DFT results

Crystal, Symmetry, Case, Method, Remark, Result
germanium (Ge), -, "interstitial Au, in the growth that favours it most, with chemical potentials relative to the elements of 0 eV for Au", r²SCAN with HSE06 band edges, an unsure finite-size correction; a lower state may be missing; the defect may not keep this charge in a larger cell; not checked against measurements, ΔE_f(q = +3) with the Fermi energy at the VBM 3.25 eV; ΔE_f(q = +2) with the Fermi energy at the VBM 2.96 eV
TS of SiCl(CH3)3 + Si(OH)(CH3)(OSiH3)2 → Si(CH3)(OSiH3)2(OSi(CH3)3) + HCl (gas phase), -, singlet path; second reactant: a molecular model of a silanol beside a methyl; surface modeled: a low-k organosilicate, ωB97X-D3(BJ), -, absolute value of the imaginary frequency 156 cm-1; sum of Hirshfeld atomic charges Σq over the fragment from reactant 1 -0.15 e
Li2Pd, P6/mmm, -, TASK, not checked against measurements; the lattice has imaginary phonons at 295 K in one or more functionals, "G/A (ballistic) across (0001) 0.828 ×10¹⁵ S/m²; G/A (ballistic) across (10-10) 0.402 ×10¹⁵ S/m²; G/A (ballistic) across (11-20) 0.388 ×10¹⁵ S/m²; G/A (ballistic) across (10-11) 0.713 ×10¹⁵ S/m²; ⟨G/A⟩ in the ballistic limit, averaged over all plane normals 0.581 ×10¹⁵ S/m²"
the gas-phase ion-pair formation e⁻ + ReO2Br → ReO2⁺ + Br⁻ + e⁻, -, -, ωB97M-V//ωB97X-D3(BJ), not checked against measurements; a ground state's spin is unsure, thermodynamic threshold (T = 0 K) 10.18 eV